formula, system, functional, remark, result
bare MgO (100) substrate, "Ti atom (bonded to 4 O, and to O of the surface) of intact adsorbed Ti(OiPr)4, coverage 0.57 per nm²", r²SCAN ΔSCF on r²SCAN+rVV10 geometries, "not checked against measurements; less sure, as electrons probably drifted into a level that the hole pulls down; less sure for a transition metal in a compound", core-level Ti 2p3/2 binding-energy shift (relative to Ti bonded to 4 O in gaseous Ti(OiPr)4) -0.50 eV; final-state (screening) part of the Ti 2p3/2 shift (relative to Ti bonded to 4 O in gaseous Ti(OiPr)4) -1.21 eV
clean anatase TiO2(101), "surface Ti atom (bonded to 5 O, and to O of the adsorbate; 0.7 Å below the adsorbate-free surface's top heavy atom; one of 3 alike) beside the adsorbed product of the step Ti(OiPr)4 → Ti(OiPr)3* + OiPr*, coverage 0.86 per nm²", PBEsol ΔSCF on r²SCAN+rVV10 geometries, "its lab check passed, but had no case like this; the product may have lower forms; less sure for a transition metal in a compound", binding energy offset of the titanium 2p3/2 photoemission peak from the substrate's own peak -0.08 eV
bare C54-TiSi2(001), "surface Ti atom (bonded to 8 Si, and to 5 C of the adsorbate; 0.4 Å above the adsorbate-free surface's top heavy atom) beside intact adsorbed HfCp(NMe2)3, coverage 0.64 per nm²", r²SCAN ΔSCF on r²SCAN+rVV10 geometries, "its lab check passed, but had no case like this; the thin slab distorts; the surface is metastable, as it has a lower form; partly dissociated, with a bond stretched by over 18%; at best metastable, as a reacted form is lower", binding energy offset of the titanium 2p3/2 photoemission peak from the substrate's own peak 0.89 eV; initial-state contribution to the substrate-referenced titanium 2p3/2 binding-energy shift 1.28 eV; Ti 2p3/2 final-state shift vs. the substrate line -0.39 eV
TiN(111) with a complete O monolayer at the would-be N positions and 1/3 ML of H bound to O, "Ti atom (in Cl3Ti; bonded to 3 Cl, and to 3 O of the surface) of the adsorbed product of the step O-H* + TiCl4 → O-TiCl3* + HCl, coverage 1.08 per nm²", r²SCAN ΔSCF on r²SCAN+rVV10 geometries, "its lab check passed, but had no case like this; an idealized termination; the product may have lower forms; less sure for a transition metal in a compound", binding energy offset of the titanium 2p3/2 photoemission peak from the substrate's own peak 1.45 eV; initial-state contribution to the substrate-referenced titanium 2p3/2 binding-energy shift 1.71 eV; Ti 2p3/2 final-state shift vs. the substrate line -0.26 eV